DFT results

When interstitial Ti in zinc-blende GaAs (F-43m) (charge +1, spin 3/2, about Td symmetry, nucleus: As with 4 Ga at 2.46 to 2.53 Å and 1 Ti at 2.85 Å, 2.85 Å from the atom with the most spin, mean of 6 alike) is calculated with r2SCAN on HSE06 geometries (remark: the isotropic part lacks core polarization; in a test radical the isotropic part was over 25% off the all-electron value), the isotropic hyperfine coupling to arsenic-75 is 5.60 MHz and the b(⁷⁵As) (anisotropic hf term, A∥ = a + 2b) is 9.20 MHz.